{"compound": "V3AlN2", "space_group": "P6_3/mmc", "method": "SevenNet-l3i5 (machine-learned potential)", "second-order elastic constant C44 [GPa]": 58.13, "Hill-averaged Poisson ratio": 0.386, "isotropic aggregate V_P [km s⁻¹]": 6.806, "polycrystalline shear wave velocity [km s⁻¹]": 2.931, "Debye temperature from elastic constants [K]": 443.6}
{"compound": "Hg2CdSTe2", "space_group": "I-4m2", "system": "on the lattice of Hg2ZnSTe2", "method": "PET-MAD-S 1.6 (machine-learned potential)", "second-order elastic constant C44 [GPa]": 16.99, "Hill-averaged Poisson ratio": 0.406, "isotropic aggregate V_P [km s⁻¹]": 3.230, "polycrystalline shear wave velocity [km s⁻¹]": 1.287, "Debye temperature from elastic constants [K]": 140.0}
{"compound": "UFe4C4", "space_group": "I4/m", "method": "SevenNet-l3i5 (machine-learned potential)", "remark": "doubtful: the cell is unstable against strain in DFT", "second-order elastic constant C44 [GPa]": 64.05, "Hill-averaged Poisson ratio": 0.324, "isotropic aggregate V_P [km s⁻¹]": 5.198, "polycrystalline shear wave velocity [km s⁻¹]": 2.653, "Debye temperature from elastic constants [K]": 410.4}
{"compound": "Cu4AgAl5", "space_group": "P4/mmm", "system": "on the lattice of Cu4NiAl5", "method": "PET-OMat-S (machine-learned potential)", "second-order elastic constant C44 [GPa]": 59.97, "Hill-averaged Poisson ratio": 0.423}
{"compound": "Mn2Ge", "space_group": "P-62m", "method": "MACE-MPA-0 (machine-learned potential)", "remark": "doubtful: it relaxed to a cell whose proportions differ from the given one's by over 8%", "second-order elastic constant C44 [GPa]": 84.55, "Hill-averaged Poisson ratio": 0.283, "isotropic aggregate V_P [km s⁻¹]": 4.725, "polycrystalline shear wave velocity [km s⁻¹]": 2.597, "Debye temperature from elastic constants [K]": 361.2}
{"compound": "ZrRuOsAl", "space_group": "F-43m", "system": "on the lattice of ZrRuFeAl", "method": "GGA-PBEsol", "second-order elastic constant C44 [GPa]": 117.0, "Hill-averaged Poisson ratio": 0.328, "isotropic aggregate V_P [km s⁻¹]": 6.059, "polycrystalline shear wave velocity [km s⁻¹]": 3.069, "Debye temperature from elastic constants [K]": 421.7}
{"compound": "Co5Ni2Si2Ge2", "space_group": "P3m1", "method": "PET-OMat-S (machine-learned potential)", "second-order elastic constant C44 [GPa]": 52.27, "Hill-averaged Poisson ratio": 0.362, "isotropic aggregate V_P [km s⁻¹]": 5.568, "polycrystalline shear wave velocity [km s⁻¹]": 2.590, "Debye temperature from elastic constants [K]": 381.6}
{"compound": "Zr2VW3", "space_group": "P4/mmm", "method": "MACE-MPA-0 (machine-learned potential)", "second-order elastic constant C44 [GPa]": 30.47, "Hill-averaged Poisson ratio": 0.389, "isotropic aggregate V_P [km s⁻¹]": 4.372, "polycrystalline shear wave velocity [km s⁻¹]": 1.861, "Debye temperature from elastic constants [K]": 240.8}